First-principles data

r²SCAN gives the (010) facet of Ti2Ni [Cmcm, orthorhombic] (8.6 Å thin film) a DOS near EF (about ±0.2 eV) of 1.235 states/eV per atom.
r²SCAN gives a (010)-cut slab of Ba2PtAuAl4 (thickness ≈ 8 Å, indices referred to the ordered cell) a DOS near EF (about ±0.2 eV) of 0.470 states/eV per atom.
HISS predicts that a (100)-cut slab of CoPt2Ni (~9 Å thick ({110} of the parent tetragonal lattice), outermost Pt replaced by Sn) has a DOS near EF (about ±0.2 eV) of 0.218 states/eV per atom, a spin polarization near EF of 1.47 % and a maximum local spin moment of 2.532 Bohr magnetons.
r²SCAN gives the (010) facet of InBi (indium bismuthide) [Pmmn, orthorhombic] (11.3 Å thin film) (remark: doubtful) a DOS near EF (about ±0.2 eV) of 0.525 states/eV per atom.